r2SCAN run on Co9Se8 in Fm-3m, (111) surface, ending in Co over Co and 4 Se finished: workfunction = 3.81 eV
r2SCAN run on TmAu3 in Pmmn, (010) surface, ending in TmAu over 2 Au finished: workfunction = 3.10 eV
r2SCAN run on Sr4AgZn3 in Pmm2, (001) surface, ending in Sr over Zn and Ag finished: workfunction = 2.48 eV
r2SCAN run on NbFe4Ru in F-43m, (110) surface, ending in half a plane of Fe over NbFe2Ru finished: workfunction = 4.06 eV